We ran DFT (r2SCAN) on Ti$_2$N (#164) (remark: the magnetic order is undecided) and found that its largest atomic magnetic moment is 0.11 Bohr magnetons, its μ$_{0M}$ is 0.14 T, its absolute spin polarisation at the Fermi level is 31 % and its E(lowest non-FM order) − E(FM) is 3 meV per magnetic atom.